Calculated properties

crystal & symmetry & case & theory & remark & result \\
\hline
Cs2AgNiO4 & Amm2 & temperature: 300 & HSE06 & without scattering by spins & lattice thermal conductivity in its best direction at 300 K by the Boltzmann equation in HSE06 6.88 W/(m K); mean lattice thermal conductivity with one isotope of each element at 300 K by the Boltzmann equation in HSE06 2.86 W/(m K); lattice thermal conductivity along a at 300 K by the Boltzmann equation in HSE06 0.89 W/(m K); lattice thermal conductivity along b at 300 K by the Boltzmann equation in HSE06 0.63 W/(m K); lattice thermal conductivity along c at 300 K by the Boltzmann equation in HSE06 6.88 W/(m K) \\
Sc2NbMo2C4H & R-3m & - & PBEsol & the magnetic order is undecided & largest atomic moment 0.05 μB; magnetisation 0.04 T; size of the spin polarisation at Fermi level 25 %; lead of parallel spins over the best other order 3 meV per magnetic atom \\
CsNdCuTe3 (011) surface & Cmcm & - & r2SCAN+rVV10 & - & surface energy 0.38 J/m² \\
LuBi3O6 & Pc & - & r2SCAN & - & volume 15.6 Å³ per atom \\
SnTa2Se4 & R-3m & - & optB86b-vdW & - & magnetic moment 0.00 μB per atom \\
CaTmS2 & Fd-3m & - & r2SCAN & - & least plasma energy over polarisations 4.63 eV; ratio of the second-greatest to the greatest of the three principal plasma energies 1; share of sunlight that a flat surface absorbs 42 %; transmittance of daylight through a film 200 nm thick 7 %; plasmonic quality −ε1/ε2 at 555 nm 0.15; reflectance at 555 nm 21 % \\
CdNi2O4 & R-3m & double counting: following, bands: r2scan, kelvin: 600, wavelength: 5000 & r2SCAN+DMFT at 600 K with no U on the anions & - & paramagnet's gap in DMFT's optics 0.0 eV; reflectance at 5000 nm by DMFT 74 %; absorption coefficient at 5000 nm by DMFT 15.3 per μm; weight of the conductivity under 0.5 eV by DMFT, as a share of the bands' 40 %; solar absorptance of a flat surface by DMFT 71 %; daylight transmittance of a metal's 10 nm film by DMFT 51 % \\
LiTaWO6 & R3 & - & r2SCAN, for one domain at 0 K & - & size of the longitudinal piezoelectric coefficient d along c 9.5 pC/N \\